DFT results

crystal, system, functional, remark, result
AbA BaB AcA BaB AbA polytype of 5-layer MoS2, "stacking sequence read from the bottom up, capital letters denote anions", rev-vdW-DF2, not checked against measurements, unit-cell parameter frozen at the single-layer value 3.163 Å; interlayer binding energy Eb per interface 22.72 meV Å⁻²; electrostatic potential jump from the vacuum below to the vacuum above 0.0 mV; out-of-plane polarization P_2D (positive upward) 0.000 pC/m
"gas-phase electron–TiCl2Br2 collision process yielding the TiClBr2⁺ fragment ion, a neutral Cl atom and 2 free electrons", -, B2GP-PLYP-D3(BJ)//ωB97X-D3(BJ), not checked against measurements, thermodynamic threshold (T = 0 K) 12.54 eV
pristine (010) facet of Pnma NiSi (smallest lattice constant b), "Mo atom (in C5MoO5; bonded to 5 C, and to Si and 2 Ni of the surface) of reacted Mo(CO)6 (split into C5MoO5 (on Ni and Si) and CO (on Ni)), coverage = 0.89/nm2", RPBE ΔSCF on r2SCAN+rVV10 geometries, "its lab check passed, but had no case like this; the thin slab distorts; the surface is metastable, as it has a lower form; its calibration, in a metal, may not carry over; other products may be lower; less sure for a transition metal in a compound", "Mo 3d5/2 binding energy (referenced to the Fermi level, calibrated to one measured line) 228.12 eV"
amorphous SiO2 with 4.1 Si-CH3 per nm², -, HSE06//r2SCAN+rVV10, "one small patch, and a learned potential made the glass; a thin slab's edges, which may be those of its other face", valence band maximum relative to vacuum -7.93 eV
"aqueous GeH(GeH3)2–H + H2O reaction (Ge–H cleavage, germanium cluster model)", "1 further explicit water, in pure water, direct path with no adduct", r2SCAN-D4/SMD//B3LYP-D4, this method missed its lab check, "ΔGRC relative to isolated reactants (T = 25 °C) 17.9 kJ mol⁻¹; free energy change at 25 °C from the separate reactants to the transition state for Ge-O bond making, Ge-H bond breaking and H transfer 202.0 kJ mol⁻¹; G_rel of the product complex (25 °C, reference: infinitely separated reactants) 19.8 kJ mol⁻¹"
Cl-passivated Si(001)-(2×1), "reaction GeH4(g) + Cl* → H* + GeH3Cl(g) (exchange with a surface group; the two bonds swap partners) at a surface Si atom, 2.36 nm² simulation cell", transition-state theory on ωB97M-V//r2SCAN+rVV10, not checked against measurements, log10 of the gas-surface reaction rate in s⁻¹ per free site at a reactant gas pressure of 1 Torr and 400 °C -8.9; log10 of the gas-surface reaction rate in s⁻¹ per free site at a reactant gas pressure of 1 Torr and 600 °C -6.1; log10 of the gas-surface reaction rate in s⁻¹ per free site at a reactant gas pressure of 1 Torr and 800 °C -4.3; log10 of the gas-surface reaction rate in s⁻¹ per free site at a reactant gas pressure of 1 Torr and 1000 °C -3.0
gas-phase dissociative electron attachment e⁻ + SiMe2(NC4H8) → SiMe(NC4H8) + CH3⁻, ligand: pyrrolidino, ωB97M-V//ωB97X-D3(BJ), not checked against measurements, thermodynamic threshold (T = 0 K) 1.89 eV
an O vacancy with added H near the interface of amorphous Al2O3 on amorphous SiO2, 0.6 Å into the amorphous Al2O3 from interface 1, HSE06 hybrid DFT, one site in one model; includes a wider rearrangement of the stack; not checked against measurements, "E_bind (> 0 if bound) relative to interstitial H 3.6 Å into amorphous SiO2, EF at mid-gap (a-Al2O3) 2.26 eV; binding energy of H relative to interstitial H at 3.6 Å into the amorphous SiO2, positive for bound, EF at the a-Al2O3 CBM 0.83 eV"
perovskite SrTiO3:Ba (1 Ba_Sr per 4 f.u.), "Pm phase, (111) thin film with -2% in-plane biaxial strain", DD-PBE0 on r2SCAN+rVV10 geometries, not checked against measurements; for one orientation of the dopants, theoretical energy gap 3.3 eV
low-density non-crystalline InGaZnO4 (mass density 4.75 g/cm³), "O atom (bonded to 2 In and 1 Ga; 2.58 Å from the defect) at interstitial H (charge -1; as a hydroxyl; nearest metals Ga at 2.3 Å, In at 2.6 Å, Zn at 3.0 Å, Ga at 3.1 Å and In at 3.1 Å)", r2SCAN meta-GGA, "not checked against measurements; a learned potential made the glass; metals trap two of the electrons, and in HSE06 such forms are almost never as stable as charge +1; without the cell's charged background, about 0.2 eV higher per unit of positive charge; with the core hole its sign may differ", initial-state contribution to the O 1s binding energy shift from the average over O atoms in the defect-free film -0.42 eV; initial-state oxygen 1s core-electron binding energy minus that of the same atom without the defect -0.48 eV
cleavage of the W–O bond by aqueous OH⁻ in the WO2(OH)-OWO2OH cluster model of WO3, "reactants plus 6 explicit H2O, etchant conc. 1 M, hydrolysis route", ωB97M-V/SMD//B3LYP-D4, "this method missed its lab check; includes the metal's uptake of water; the metal may hold too few waters; forms with a further bridge, which can be much lower, were left out", electronic energy of the pre-reaction complex with respect to the separated reactants -180.9 kJ mol⁻¹; ΔE‡ for W–O cleavage relative to separated reactants -156.4 kJ mol⁻¹; electronic energy change from the isolated reactants to the product complex -170.7 kJ mol⁻¹
amorphous In-Ga oxide (In:Ga = 1:1), "O atom (neighbours Ga at 1.84 Å (which has 4 O), Ga at 1.90 Å (5 O), In at 2.19 Å (4 O); 3.21 Å from the defect) at an O vacancy holding one H (charge 0; as H on metal; the missing O was bonded to 3 In; nearest metals In at 1.9 Å, In at 2.1 Å, Ga at 3.2 Å, In at 3.3 Å and In at 3.5 Å)", HSE06 on r2SCAN geometries, a learned potential made the glass; it may ionize in a larger cell; this form is never the stable one in HSE06, s contribution to the local spin moment in the PAW sphere 0.013 electrons; l = 1 projected spin population in the atom's PAW augmentation sphere 0.067 electrons